DFT results

At the PBEsol level, Si: the Si(001) surface with 2 P, 1 Si and 1 H added, structure 72fc1e shows an energy from the start of -0.30 eV.